formula & space group & theory & remark & net magnetic moment μ [Bohr magnetons per atom] \\
\hline
CsBe$_2$Br$_3$Cl$_2$ & C2 & r²SCAN+rVV10 & - & 0.00 \\
ZrPtGe & Pnma & r2SCAN meta-GGA & - & 0.00 \\
CaAs & P6$_3$/mmc & r²SCAN+rVV10 & - & 0.00 \\
CuBO$_2$ & R-3m & HSE06 hybrid DFT & - & 0.00 \\
AuGa$_9$ & R32 & r2SCAN meta-GGA & - & 0.00 \\
cotunnite-type PbBr2 & Pnma & r²SCAN+rVV10 & - & 0.00 \\
ScTcRu & Imma & r2SCAN meta-GGA & - & 0.00 \\
AuICl2 & C2/m & rev-vdW-DF2 & - & 0.00 \\
MgIrH$_3$ & Cmcm & DFT (PBEsol) & - & 0.00 \\
LiCaTaS$_4$ & Pnma & r2SCAN meta-GGA & - & 0.00 \\
LiAlS$_2$ (lithium aluminum disulfide) & I-42d & HSE06 hybrid DFT & - & 0.00 \\
NaH (sodium hydride) & P6$_3$/mmc & r2SCAN meta-GGA & - & 0.00 \\
Li$_3$TlTiSe$_4$ & R3m & r²SCAN+rVV10 & - & 0.00 \\
MgBeC & P63/mmc & r2SCAN meta-GGA & - & 0.00 \\
PrNi$_2$Si$_2$ & I4/mmm & r2SCAN meta-GGA & 4f moments left out & 0.00 \\
ThHgPb & P4/nmm & DFT (PBEsol) & - & 0.00 \\
Nb4CoSi & P4/mcc & r2SCAN meta-GGA & - & 0.00 \\
HfMoB$_2$ & Amm2 & r2SCAN meta-GGA & - & 0.00 \\
NaHSe (sodium hydrogen selenide) & Pmn2$_1$ & DFT (PBEsol) & - & 0.00 \\
Ca$_3$Mg$_2$P$_8$ & C2/m & r²SCAN+rVV10 & - & 0.00 \\
CsBiSb & C2/m & r²SCAN+rVV10 & - & 0.00 \\
Hf$_6$CoBi$_2$ & P-62m & r2SCAN meta-GGA & - & 0.00 \\
TiMoRe$_2$ & Fm-3m & r2SCAN meta-GGA & - & 0.00 \\
BaNiZnP$_4$ & I-4m2 & r2SCAN meta-GGA & - & 0.00 \\
Ga$_2$S$_3$ (gallium(III) sulfide) & C2/c & r²SCAN+rVV10 & - & 0.00 \\
CsRbPb2F6 & Amm2 & r2SCAN meta-GGA & - & 0.00 \\
SrZnBr$_4$ & I-42m & r²SCAN+rVV10 & - & 0.00 \\
Hf$_6$NiSb$_2$ & P-62m & DFT-LDA & - & 0.00 \\
Cs2PbI2F2 & I4/mmm & r²SCAN+rVV10 & - & 0.00 \\
GdMgOsH$_6$ & F-43m & r2SCAN meta-GGA & the magnetic order is undecided & 0.00 \\
NpS$_3$ (neptunium trisulfide) & P2$_1$/m & r2SCAN meta-GGA & the magnetic order is undecided & 0.75 \\
La$_5$Sc$_3$O$_{12}$ & P-1 & r2SCAN meta-GGA & - & 0.00 \\